Calculated properties

| Compound | Functional | Remark | Result |
|---|---|---|---|
| Fm-3m BaF2(111) on P42/mnm GeO2(100), fit 2 | r2SCAN+rVV10 | - | interfacial work of separation 0.651 J/m²; shortest interatomic distance across the interface 1.87 Å; interfacial dipole -1.63 eV |
| SiO₂ (001) [P4₁2₁2] grown on InSe (0001) [P6₃/mmc] | r2SCAN+rVV10 | - | interfacial work of separation 0.602 J/m²; shortest interatomic distance across the interface 2.18 Å; interfacial dipole 2.44 eV |
| Ir (100) grown on Cu (100) | r2SCAN+rVV10 | - | interfacial work of separation 4.38 J/m²; shortest interatomic distance across the interface 2.41 Å; V_CPD 1.11 eV |
| Pd₂Si (10-10) grown on CdO (100) | r2SCAN+rVV10 | this method failed a lab check: work of separation | interfacial work of separation 2.22 J/m² |
| Au (111) grown on PbI₂ (0001) | r2SCAN+rVV10 | this method failed a lab check: work of separation | interfacial work of separation 0.426 J/m² |
| TiO₂ (101) [I4₁/amd] grown on InP (110) | r2SCAN+rVV10 | - | interfacial work of separation 0.181 J/m²; shortest interatomic distance across the interface 1.63 Å; interfacial dipole 0.907 eV |
| cubic TaN (100) grown on β-W (100) | r2SCAN+rVV10 | - | interfacial work of separation 4.09 J/m²; shortest interatomic distance across the interface 2.14 Å; V_CPD -2.29 eV |
| CoSi₂ (111) grown on CaO (100) | r2SCAN+rVV10 | this method failed a lab check: work of separation | interfacial work of separation 1.15 J/m² |
| R-3c Ga2O3(0001) on P-3m1 MgO2H2(0001) | r2SCAN+rVV10 | - | interfacial work of separation 1.12 J/m²; shortest interatomic distance across the interface 1.72 Å; interfacial dipole 3.12 eV |
| HfRu (100) grown on ZnO (10-10) | r2SCAN+rVV10 | this method failed a lab check: work of separation | interfacial work of separation 3.05 J/m² |
| Hf(0001) on Ti2N(111) (anti-rutile structure) | r2SCAN+rVV10 | - | interfacial work of separation 3.55 J/m²; work of adhesion Wad (at most 2γ_metal) 3.55 J/m²; contact angle 50.4 deg; interfacial separation 2.28 Å |
| YAlO₃ (100) grown on Lu₂Sn₂O₇ (110) | r2SCAN+rVV10 | - | interfacial work of separation 1.29 J/m²; shortest interatomic distance across the interface 2.03 Å; interfacial dipole 0.421 eV |
| BL AlS | r2SCAN+rVV10 | this method failed a lab check: work of separation | work of adhesion 0.228 J/m² |
| P4/nmm HfSiS(001) on Fm-3m CsH(100) | r2SCAN+rVV10 | this method failed a lab check: work of separation | interfacial work of separation 0.269 J/m² |
| Pd (001)–wurtzite-type BeO (10−10) interface | r2SCAN+rVV10 | this method failed a lab check: a work of adhesion's change between two substrates | interfacial work of separation 0.950 J/m²; work of adhesion Wad (at most 2γ_metal) 0.955 J/m²; contact angle 123 deg |
| Fm-3m Ca(111) on Pnma ZrPtGe(001) | r2SCAN+rVV10 | - | interfacial work of separation 2.74 J/m²; shortest interatomic distance across the interface 2.90 Å; V_CPD -1.38 eV |
| SrS (100) grown on AgInS₂ (110) | r2SCAN+rVV10 | - | interfacial work of separation 0.646 J/m²; shortest interatomic distance across the interface 2.55 Å; interfacial dipole -1.67 eV |
| I4/m Ti5Te4(110) on Imma Zn2SnO4(010) [spinel (110)] | r2SCAN+rVV10 | this method failed a lab check: work of separation | interfacial work of separation 2.29 J/m² |
| P-6m2 WC(11-20) on Fm-3m DyH2(111) | r2SCAN+rVV10 | - | interfacial work of separation 2.52 J/m²; shortest interatomic distance across the interface 1.89 Å; V_CPD 1.75 eV |
| PtCoO₂ (01-12) grown on CaWO₄ (112) | r2SCAN+rVV10 | this method failed a lab check: work of separation | interfacial work of separation 0.827 J/m² |
| Cs (100) grown on NdCd (100), lattice match 2 | r2SCAN+rVV10 | - | interfacial work of separation 0.800 J/m²; shortest interatomic distance across the interface 3.68 Å; V_CPD -2.00 eV |
| Pnma CaTiO3(010) on I41/a SrMoO4(001) | r2SCAN+rVV10 | - | interfacial work of separation 1.35 J/m²; shortest interatomic distance across the interface 2.18 Å; interfacial dipole 0.908 eV |
| BaBr₂ (100) grown on ScAlN₂ (010) [wurtzite (10-10)] | r2SCAN+rVV10 | - | interfacial work of separation 0.843 J/m²; shortest interatomic distance across the interface 2.74 Å; interfacial dipole 0.462 eV |
| CaSO₄ (100) grown on ScVO₄ (100) | r2SCAN+rVV10 | - | interfacial work of separation 1.17 J/m²; shortest interatomic distance across the interface 2.29 Å; interfacial dipole -0.341 eV |
| BiAlO₃ (11-20) grown on LaGaO₃ (001) | r2SCAN+rVV10 | - | interfacial work of separation 3.04 J/m²; shortest interatomic distance across the interface 1.86 Å; interfacial dipole 0.487 eV |
| Pt (100) grown on ZrSi₂ (010), lattice match 3 | r2SCAN+rVV10 | - | interfacial work of separation 5.29 J/m²; shortest interatomic distance across the interface 2.32 Å; V_CPD 0.421 eV |
| CaF₂ (111) grown on Ag₂SO₄ (001) | r2SCAN+rVV10 | - | interfacial work of separation 0.519 J/m²; shortest interatomic distance across the interface 2.29 Å; interfacial dipole -0.305 eV |
| P4/nmm LaOCl(001) on P4/nmm PrOBr(001) | r2SCAN+rVV10 | - | interfacial work of separation 0.591 J/m²; shortest interatomic distance across the interface 3.29 Å; interfacial dipole 0.0373 eV |
| MgF₂ (110) grown on ScVO₄ (100) | r2SCAN+rVV10 | - | interfacial work of separation 0.919 J/m²; shortest interatomic distance across the interface 2.01 Å; interfacial dipole 0.0590 eV |
| Pm-3m NbIr3(110) on Fm-3m CdO(100), fit 2 | r2SCAN+rVV10 | this method failed a lab check: work of separation | interfacial work of separation 2.25 J/m² |
| InSe (0001) [P-6m2] grown on YF₃ (101) | r2SCAN+rVV10 | - | interfacial work of separation 0.264 J/m²; shortest interatomic distance across the interface 2.92 Å; interfacial dipole -0.351 eV |
| Fm-3m SrO(100) on P42/nmc ZrO2(001), fit 2 | r2SCAN+rVV10 | - | interfacial work of separation 0.850 J/m²; shortest interatomic distance across the interface 1.97 Å; interfacial dipole -1.80 eV |